Simulation summary

According to a learned potential, non-crystalline Ta<sub>2</sub>O<sub>5</sub>/TiO<sub>2</sub>-doped SiO<sub>2</sub> (15.6 mol% Ta<sub>2</sub>O<sub>5</sub> and 8.1 mol% TiO<sub>2</sub>) has a mass density of 3.536 g/cc, an atomic density of 63.69 atoms/nm³ and a cation coordination number (average) of 4.35.